{"compound": "CuBeO2", "space_group": "P4_2/mmc", "method": "r2SCAN+U", "incompressibility [GPa]": 194}
{"compound": "PtSnSe4", "space_group": "P2/m", "system": "NM calculation", "method": "r2SCAN+rVV10", "crystallographic density Dx [g cm⁻³]": 7.34, "cohesive energy [eV atom⁻¹]": 3.86}
{"compound": "NiFeAl2S5", "space_group": "P63mc", "method": "r2SCAN+rVV10", "remark": "the magnetic order is undecided", "maximum on-site magnetic moment [μ_B]": 3.36, "magnetization [T]": 0.14, "absolute spin polarisation at the Fermi level [%]": 100, "energy gain of the FM state over the most stable alternative spin configuration [meV per magnetic atom]": -98}
{"compound": "MnOF", "space_group": "Pmn2_1", "method": "a test of r2SCAN+U's magnetic order (no splitting calculated)", "remark": "not an altermagnet", "HSE06 mean altermagnetic band splitting [eV]": 0.000}
{"compound": "CaHfO", "space_group": "P-3m1", "method": "r2SCAN", "atomic volume [Å^3/atom]": 16.8}
{"compound": "Cr2Mn", "space_group": "P-3m1", "system": "(01-12) surface plane", "method": "r2SCAN+rVV10", "workfunction [eV]": 4.29}
{"compound": "TiP2S6", "space_group": "Fdd2", "method": "r2SCAN", "formation energy from the elements [eV atom⁻¹]": -0.70}
{"compound": "Sc6FeTe2", "space_group": "P-62m", "method": "r2SCAN", "magnetic moment per atom [μ_B/atom]": 0.24}
{"compound": "CuAl2-type FeGe2", "experiment": "density = 7.7 g/cm³ (tetragonal)", "method": "OFR2", "crystallographic density Dx [g cm⁻³]": 8.03, "total DOS at the Fermi energy [per eV per atom]": 0.19}
{"compound": "Ba2N", "space_group": "P-3m1", "method": "r2SCAN", "crystallographic density Dx [g cm⁻³]": 4.50, "cohesive energy [eV atom⁻¹]": 3.54, "total DOS at the Fermi energy [per eV per atom]": 0.575}
{"compound": "Y4MgFe", "space_group": "F-43m", "system": "double counting: fixed, bands: r2scan, kelvin: 600", "method": "r2SCAN+DMFT at 600 K with a fixed double counting, paramagnetic", "PM-state E_gap (DMFT) [eV]": 0.0, "DMFT mass renormalization": 1.16, "DMFT Sommerfeld coefficient Cel/T per formula unit [mJ/(mol K²)]": 24.4, "largest long-lived local moment of the paramagnet along a single axis from dynamical mean-field theory [μ_B]": 0.53, "maximum instantaneous local moment along a single axis (DMFT) [μ_B]": 1.84}
{"compound": "Hf4S5", "space_group": "Cm", "method": "r2SCAN+rVV10", "formation energy from the elements [eV atom⁻¹]": -1.77}
{"compound": "CuO", "space_group": "P4_2/m", "experiment": "CuO (tenorite, C2/c): density = 6450 kg/m³", "method": "r2SCAN+U", "crystallographic density Dx [g cm⁻³]": 6.58}
{"compound": "PbNdMgOsO6", "space_group": "P2_1", "method": "r2SCAN", "remark": "4f moments left out", "magnetic moment per atom [μ_B/atom]": 0.00}
{"compound": "Pd6Sn2Ge", "space_group": "P-62m", "method": "r2SCAN", "atomic volume [Å^3/atom]": 16.4}
{"compound": "Y2Pd2O7", "space_group": "Fd-3m", "method": "DD-r2SCANH with spin-orbit coupling", "DD-r²SCANH direct–fundamental gap difference Eg,dir − Eg [eV]": 0.43}
{"compound": "Fe2GaVO6", "space_group": "R3", "system": "start: HSE06", "method": "spin-polarised G0W0 from HSE06", "E(lowest unoccupied d) − E_CBM (G₀W₀/HSE06) [eV]": 0.00}
{"compound": "Co4Pd4Zn", "space_group": "I4/mmm", "method": "r2SCAN", "remark": "the magnetic order is undecided", "magnetic moment per atom [μ_B/atom]": 0.00}
{"compound": "AgCuAl2S4", "space_group": "I-4", "system": "(102) surface plane", "method": "r2SCAN", "E_surf [J m⁻²]": 0.64}
{"compound": "alpha-BiTaO4", "experiment": "BiTaO4 (phase not stated): band gap = 2.7 eV", "method": "HSE06", "computed electronic band gap [eV]": 4.54}
{"compound": "NiAs-type NiS", "system": "(11-22) surface plane", "method": "r2SCAN", "remark": "may be polar", "E_surf [J m⁻²]": 1.05}
{"compound": "CuTaO3", "space_group": "C2/m", "method": "r2SCAN", "crystallographic density Dx [g cm⁻³]": 7.07, "decomposition energy (negative if stable) [meV per atom]": 42, "cohesive energy [eV atom⁻¹]": 6.35}
{"compound": "Co3TiS5", "space_group": "P-3m1", "method": "r2SCAN+rVV10", "crystallographic density Dx [g cm⁻³]": 4.65, "decomposition energy (negative if stable) [meV per atom]": 26, "cohesive energy [eV atom⁻¹]": 4.75, "total DOS at the Fermi energy [per eV per atom]": 0.24}
{"compound": "CuIrO3", "space_group": "P-1", "method": "r2SCAN", "maximum on-site magnetic moment [μ_B]": 0.48, "magnetization [T]": 0.00, "absolute spin polarisation at the Fermi level [%]": 0.00, "energy gain of the FM state over the most stable alternative spin configuration [meV per magnetic atom]": -33}